First-principles data

Q: What does PBEsol on HSE06 geometries give for B-site Fe in boron nitride (BN) (F-43m, No. 216) (charge 0, spin 5/2, about Td symmetry, nucleus: B with 4 N at 1.56 Å, 3.61 Å from the atom with the most spin, mean of 6 alike)?
A: The ¹¹B isotropic HFCC is -0.01 MHz, the dipolar hyperfine coupling T of ¹¹B (A∥ = a_iso + 2T) is 0.51 MHz, the ¹¹B quadrupolar coupling constant CQ is -0.05 MHz and the spin-up minus spin-down electron count in the atom's Voronoi cell is 0.000 electrons.